Q: What does PBE+D3(BJ) give for a sheet of TiSnS4 (space group C2/m) (3 layers) (remark: doubtful)?
A: The work function is 6.33 eV.

Q: What does DFT-PBE give for orthorhombic N2NbTa (100) (space group Imm2) (7.4 Å film)?
A: The work function is 4.24 eV.

Task: estimate the r2SCAN+rVV10 result for the (001) surface of HfTa2C3 (space group Immm) (9.6 Å film).
Answer: work function 4.39 eV

Q: What does DFT (r2SCAN) give for tetragonal As2Ru2Sr (100) (space group I4/mmm) (8.3 Å film)?
A: The work function is 4.07 eV.

Q: What does DFT (LDA) give for the (11-20) surface of TaWN2 (space group P3m1) (4.5 Å film)?
A: The work function is 3.80 eV.

Q: What does PBE+D4 give for rhombohedral antimony (0001) (space group R-3m) (14.7 Å film)?
A: The work function is 4.29 eV.
Measurements on Sb (A7, R-3m) find a work function of 4.56 eV (photoelectric).

Task: estimate the DFT (r2SCAN) result for the (001) surface of γ-TiCu (space group P4/nmm) (11.8 Å film).
Answer: work function 4.25 eV

Task: estimate the PBE+D3(BJ) result for a nanosheet of 1T-titanium diselenide (4 layers).
Answer: work function 5.35 eV

Q: What does DFT-PBE give for orthorhombic As2Ga5P2Sb (100) (space group Imm2) (6.0 Å film)?
A: The work function is 4.67 eV.

Task: estimate the DFT-PBE result for orthorhombic SnTe4Ti (110) (space group Imma) (5.7 Å film).
Answer: work function 4.87 eV

Q: What does MS2 give for tetragonal C3NbTaW (110) (space group I4mm) (6.6 Å film)?
A: The work function is 3.74 eV.

Task: estimate the DFT-PBEsol result for Heusler AlMn2V (110) (6.1 Å film) (remark: doubtful).
Answer: work function 4.93 eV

Q: What does DFT-PBE give for the (010) surface of Ta2WCN2 (space group Amm2) (18.4 Å film)?
A: The work function is 4.44 eV.

Task: estimate the DFT-PBE result for a nanosheet of monoclinic Se4SnZr (space group P2/m) (1 layer).
Answer: work function 5.72 eV

Task: estimate the DFT-PBE result for tetragonal Al5Mn2 (100) (space group P4/mbm) (8.8 Å film).
Answer: work function 4.11 eV

Q: What does optB88-vdW give for the (100) surface of LaRhSi3 (space group I4mm) (4.2 Å film)?
A: The work function is 4.28 eV.

Task: estimate the DFT-PBEsol result for a (110) film of Ni2ZnGa (about 8 Å thick).
Answer: work function 4.82 eV

Task: estimate the DFT-PBE result for orthorhombic AlN4PSc2Y2 (010) (space group Imm2) (9.1 Å film).
Answer: work function 2.68 eV

Task: estimate the DFT-PBEsol result for a slab model of the (001) surface of CoIr (about 9 Å thick ({311} on the underlying cubic axes), with Al for the outermost Ir).
Answer: work function 4.36 eV

Q: What does DFT (LDA) give for the (110) surface of V2CN (space group P4/mmm) (6.2 Å film)?
A: The work function is 4.42 eV.

Task: estimate the DFT-PBEsol result for orthorhombic Co2NbS2Sb (100) (space group Pmn2_1) (7.2 Å film).
Answer: work function 4.54 eV

Q: What does DFT-PBEsol give for a (110) film of GaP (about 12 Å thick, with N for the outermost P)?
A: The work function is 4.93 eV.

Q: What does DFT (r2SCAN) give for the (010) surface of YNiC2 (space group Amm2) (4.5 Å film)?
A: The work function is 4.02 eV.

Q: What does DFT (LDA) give for orthorhombic B2CoNi (010) (space group Amm2) (4.4 Å film)?
A: The work function is 5.04 eV.